First-principles data

ZnMn2Se4 (I41/amd), Mg substituting for Zn, 1 in 4
functional: SCAN
density of electronic states g(E) within roughly 0.4 eV on either side of the Fermi level: 0.343 states/eV per atom
spin polarization ratio near the Fermi energy: 99.35 %
net μ$_{spin}$ per cell: 32 Bohr magnetons
maximum spin magnetic moment on a single atom: 4.041 Bohr magnetons

monoclinic GaAl$_2$InPAs$_3$ (Pm, #6)
functional: PET-OMAD-S (machine-learned potential)
maximum phonon frequency at Γ (simulation cell): 397.7 cm⁻¹
ΔH$_{mix}$ relative to InGa$_3$PAs$_3$ (Pm) and InAl$_3$PAs$_3$ (Pm): 0.675 meV/atom

Cd3ZnS2Te2 (Cmm2), Au substituting for Zn, 1 in 4
functional: DFT (PBEsol)
substitution energy: 1.79 eV

monoclinic Ga$_3$As$_2$PO$_{12}$ (C2, #5)
functional: DFT (PBEsol)
remark: doubtful
direction-averaged hole mass m$_h$ (harmonic mean): 5.715 m_0

monoclinic PtCu$_3$ intermetallic (C2/m, #12), (010) facet, slab thickness = 5.4 Å
functional: r2SCAN+rVV10
work function Φ: 4.57 eV

hexagonal aluminum vanadium carbide (AlVC$_2$) (P6$_3$mc, #186), (10-10) facet, slab thickness = 11.4 Å
functional: DFT (PBEsol)
surface formation energy: 1.90 J m⁻²

Ge2SSe (Pmn21), Cl substituting for S, 12.5% Cl
functional: rev-vdW-DF2
unit-cell edge length a: 3.793 Å
cell parameter along the b axis: 10.95 Å
lattice parameter c: 4.246 Å
avg. dopant–NN distance (3 neighbors): 2.768 Å
relative change in volume per atom: -0.643 %

epsilon-iron monosilicide, $\mathrm{Sn_{Si}}$, 1 out of 16
functional: DFT (PBE)
remark: doubtful: the moment doesn't fit the electron count, so bands are partly filled on this k-mesh
theoretical HOMO-LUMO energy gap ΔE$_{HL}$: 0.000 eV

tetragonal Al$_2$PAs (P-4m2, #115), $\mathrm{H_{i}}^{0}$, 32-atom supercell, elemental reference states
functional: AM05
remark: doubtful: it includes the strain energy of another functional's geometry
E$_{form}$: 1.85 eV

CuZnAsBr (R3m), sheet, 4 layers
functional: DFT (PBEsol)
theoretical bandgap: 0.00 eV

tetragonal SnSiGe$_2$ (I-42d, #122), (110) facet, d$_{slab}$ = 4.2 Å, hydrogen termination
functional: DFT (PBE)
ionization potential: 4.99 eV

tetragonal lead tin selenide (PbSnSe$_2$) (P4/nmm, #129), $\mathrm{Sn_{Pb}}^{0}$, supercell size: 32 atoms
functional: DFT (PBE)
theoretical HOMO-LUMO energy gap ΔE$_{HL}$: 0.106 eV

orthorhombic titanium niobium oxide (TiNbO$_4$) (Cmmm, #65)
functional: optB86b-vdW+U
theoretical bandgap: 0.00 eV

SnSi2Ge3 (Imm2)
functional: DFT (PBEsol)
modulus of rigidity (Hill average): 46.87 GPa
modulus of elasticity (Hill average): 115.2 GPa
ν (Hill average): 0.229
Vickers hardness H$_V$ from an empirical formula: 7.077 GPa
longitudinal wave velocity of the polycrystalline aggregate: 5.371 km s⁻¹

trigonal AlBN$_2$ (P3m1, #156), (11-20) facet, slab thickness = 7.1 Å
functional: DFT (PBEsol)
surface formation energy: 1.18 J m⁻²

orthorhombic tantalum niobium nitride (TaNbN$_2$) (Imm2, #44), $\mathrm{Zr_{Ta}}$, 1 out of 9
functional: DFT (PBE)
remark: doubtful
net μ$_{spin}$ per cell: 0.355 Bohr magnetons
maximum spin magnetic moment on a single atom: 0.018 Bohr magnetons